Gd11Al20SbO48 (space group F222), (001) surface; r²SCAN (remark: may be polar); surface energy per unit area: 1.9 J/m^2
sulvanite Cu3NbTe4 (space group P-43m), (100) face; r2SCAN+rVV10; surface energy per unit area: 0.6 J/m^2
Ag4BiIn3(SeO4)8 (space group C2/m), (20-1) face; r²SCAN; surface energy per unit area: 0.3 J/m^2
antiperovskite Sr3SnO, (210) face; r2SCAN+rVV10; surface energy per unit area: 1.0 J/m^2
Zr2Se2S (space group C2/m), (131) face; r²SCAN; surface energy per unit area: 0.6 J/m^2
Bi3InO7 (space group C2221), (011) face; r²SCAN (remark: perhaps lowered by a distortion); surface energy per unit area: 0.5 J/m^2
CoNi7Si8 (space group P-1), (02-1) face, no spin; GGA-PBEsol; surface energy per unit area: 2.2 J/m^2
α-PbO2-type TiO2, (021) face; r²SCAN; surface energy per unit area: 1.1 J/m^2 [experiment: TiO2 (rutile, P42/mnm): mean surface energy = 2.2 J/m² (surface enthalpy)]
ReSi (space group P4/nmm), (101) face; r²SCAN; surface energy per unit area: 2.3 J/m^2
Zn16ZrTi7O32 (space group C2/m), (001) face; r²SCAN; surface energy per unit area: 1.1 J/m^2
TiV2Mo (space group Immm), (110) face; r2SCAN+rVV10; surface energy per unit area: 2.9 J/m^2
W3Al2GeSi3 (space group C2), (130) face; r²SCAN; surface energy per unit area: 2.3 J/m^2
fluorite-type PtSn2, (110) face; LDA; surface energy per unit area: 0.8 J/m^2
La5CuBi3 (space group P63/mcm), (10-12) face; r2SCAN+rVV10; surface energy per unit area: 0.9 J/m^2
chalcopyrite LiAlTe2, (211) face; r²SCAN; surface energy per unit area: 0.5 J/m^2
melilite-type Ca2MgGe2O7, (111) face; r²SCAN; surface energy per unit area: 1.1 J/m^2
LaPdSn2 (space group Cmcm), (131) face; r²SCAN; surface energy per unit area: 0.8 J/m^2
lisiguangite (BiCuPtS3), (001) face; r2SCAN+rVV10; surface energy per unit area: 0.5 J/m^2
CuAlTeS (space group Cc), (010) surface; r2SCAN+rVV10; surface energy per unit area: 0.6 J/m^2
Ba7MgW8N24 (space group P1), (111) face; r²SCAN; surface energy per unit area: 0.8 J/m^2
ZnC4H2O4·2H2O (space group P21/c), (11-1) surface; r2SCAN+rVV10; surface energy per unit area: 0.3 J/m^2
Cs6K3AlSb4 (space group P63/mmc), (10-13) face; r2SCAN+rVV10 (remark: perhaps lowered by a distortion); surface energy per unit area: 0.3 J/m^2
Bi16GeO19(SO3)7 (space group P1), (1-21) surface; r²SCAN; surface energy per unit area: 0.5 J/m^2
Y2Cu17 (space group R-3m), (11-20) face; r²SCAN; surface energy per unit area: 1.5 J/m^2